Computed values

rev-vdW-DF2 with HSE06 band edges predicts that a B-on-Hf substitution in HfO2 (space group Pca2_1) (μi = μi(pure element) for every species) (remark: not checked against measurements) has a defect formation energy at mid-gap of 5.27 eV and a preferred defect charge q with the electron chemical potential at mid-gap of -1 e. r²SCAN with HSE06 band edges + a polaron self-interaction correction gives Na on Ga's site in ZnInGaO4 (space group R3m) (with the pure elements as reservoirs) (remark: not checked against measurements) a defect formation energy at mid-gap of 4.39 eV and a preferred defect charge q with the electron chemical potential at mid-gap of -1 e.